Calculated properties

Crystal; Space group; System; Functional; Remark; Surface energy σ [J/m2]; experiment
α-Ga2O3; R-3c; (0001) surface, 4.5 Å film; GGA-PBE; -; 0.97; -
Fe; Fm3̄m; (111)-oriented surface, 13.8-Å-thick slab; SCAN; doubtful: it includes the strain energy of another functional's geometry; 3.04; Fe (Im-3m): mean surface energy = 1.95 J/m²